Within r²SCAN, Na_Ga in hexagonal GaN (charge -2, C3v symmetry, local vibrational mode: the 3rd highest of 7, mostly of atoms other than the defect's Na, 2-fold degenerate) (remark: may lie within the host's longitudinal optical band) is found to have a normalized kinetic energy distribution (KED) weight in the mode for a neighboring N atom 2.20 Å away from the defect's Na of 0.35, a KE(N)/KE(mode) for N at 2.19 Å from defect Na (maximum over 3 such atoms) of 0.14, a proportion of the vibrational mode's kinetic energy carried by an N neighbour 2.19 Å away from the Na of the defect (2nd greatest share of 3 such neighbours) of 0.13 and a proportion of the vibrational mode's kinetic energy carried by an N neighbour 2.19 Å away from the Na of the defect (3rd greatest share of 3 such neighbours) of 0.12.